Computed values

With r2SCAN, we obtain for Ru$_{15}$Os$_{16}$IrSi$_{32}$ [No. 229] an average volume per atom of 12.5 Å³ per atom.
Calculations on Na$_{3}$Si$_{2}$B$_{6}$ [No. 164] with r2SCAN yield a G of 53 GPa and a Young modulus of 127 GPa.
With r2SCAN, we obtain for the Zn$_{24}$S$_{23}$ (001) surface [No. 8] (remark: may be polar) a surface energy γ of 0.76 J m⁻².
Calculations on NaGdGe$_{28}$Se$_{6}$S$_{24}$ [No. 2] with HSE06 yield a calculated direct band gap of 1.71 eV.
Calculations on Li$_{2}$CaTiO$_{4}$ [No. 31] with r2SCAN yield an incompressibility of 57 GPa.
With r2SCAN, we obtain for Zr6O11 [Pmm2] a formation energy of -3.56 eV per atom.
Calculations on La(SeO$_{3}$)F [No. 14] with HSE06 yield a calculated direct band gap of 5.46 eV and a calculated electronic band gap E$_{g}$ with SOC included of 5.39 eV.
With r2SCAN, we obtain for Sc4AsSe4 [I4/m] a magnetization M of 0.00 μB per atom.
Calculations on the (10-12) surface of Sm-Pd-Pb compound SmPd2Pb [P63/mmc] (another termination) with r2SCAN yield a surface energy γ of 1.05 J m⁻².
With r²SCAN+rVV10, we obtain for NaBaO(OH) [P21] an average volume per atom of 14.7 Å³ per atom.
Calculations on Cd3ZnS4 [P-43m] with DD-r²SCANH with spin-orbit coupling yield a DD-r2SCANH minimum direct gap minus fundamental gap of 0.00 eV.
With PBEsol, we obtain for NdB$_{6}$ [No. 221] (remark: 4f levels left out) a calculated band gap of 0.00 eV.
With r2SCAN, we obtain for the MnIrTe (110) surface [No. 216] a workfunction of 4.44 eV.
With r2SCAN, we obtain for Ba3Ag2Sc2O5Te2 [I4/mmm] an incompressibility of 76 GPa.
With r2SCAN, we obtain for Sc$_{2}$Au$_{2}$InSn [No. 115] a crystal density of 8.75 g/cm3, an E$_{compound}$ − E$_{competing}$ phases of 24 meV per atom, a cohesive energy per atom of 4.20 eV per atom and a total density of states (TDOS) at E$_{F}$ of 0.57 per eV per atom.
Calculations on AgPaO$_{3}$ [No. 167] with r²SCAN+rVV10 yield an average volume per atom of 14.7 Å³ per atom.